Within LAK ΔSCF on r2SCAN geometries, a Ga atom (with a share of the trapped electrons; neighbours O at 1.86, 1.87 and 1.93 Å; nearest metal Ga at 2.39 Å; 2.81 Å from the defect) at interstitial H (charge -1; as a hydroxyl; nearest metals Ga at 2.5 Å, Ga at 2.5 Å, Ga at 2.8 Å, Ga at 3.0 Å and Ga at 3.0 Å) in amorphous Ga2O3 (remark: not checked against measurements; a learned potential made the glass; metals trap two of the electrons, and in HSE06 such forms are almost never as stable as charge +1; includes a lasting rearrangement of the glass; without the cell's charged background, about 0.2 eV higher per unit of positive charge) is found to have a ΔE_B(Ga 2p) with respect to the pristine-film Ga average of -0.71 eV.
A Ga atom (neighbours O at 1.84, 1.87 and 1.89 Å; H at 1.52 Å; nearest metal Zn at 2.97 Å; 1.52 Å from the defect) at an O vacancy holding one H (charge -1; as H on metal; the missing O was bonded to 1 In, 1 Ga and 2 Zn; nearest metals Ga at 1.2 Å, Ga at 1.7 Å, Ga at 2.8 Å, Zn at 3.0 Å and In at 3.3 Å) in a-InGaZnO4 (cooling rate 3 K/ps) was studied in HSE06 ΔSCF on r2SCAN geometries (remark: not checked against measurements; a learned potential made the glass; it may ionize in a larger cell; metals trap two of the electrons, and in HSE06 such forms are almost never as stable as charge +1; without the cell's charged background, about 0.2 eV higher per unit of positive charge), where its ΔE_B(Ga 2p) with respect to the pristine-film Ga average equals 0.04 eV.
A Ga atom (neighbours O at 1.82, 1.82, 1.84 and 1.93 Å; nearest metal Zn at 2.80 Å) in amorphous InGaZnO_x (In/Ga/Zn molar ratio 3/1/2) (defect-free, quenched sample 2) was studied in LAK ΔSCF on r2SCAN geometries (remark: not checked against measurements; a learned potential made the glass), where its ΔE_B(Ga 2p) with respect to the pristine-film Ga average equals -0.18 eV.
A Ga atom (with a share of the trapped electrons; neighbours O at 1.86, 1.97, 1.99 and 1.99 Å; nearest metal In at 2.78 Å; 1.85 Å from the defect) at an O vacancy (charge 0; the missing O was bonded to 2 In and 1 Ga; nearest metals In at 1.6 Å, Ga at 1.9 Å, In at 2.0 Å, Ga at 3.2 Å and Ga at 3.2 Å) in amorphous In-Ga-Zn oxide (In:Ga:Zn = 1:3:2) was studied in HSE06 ΔSCF on r2SCAN geometries (remark: not checked against measurements; a learned potential made the glass), where its ΔE_B(Ga 2p) with respect to the pristine-film Ga average equals 0.28 eV.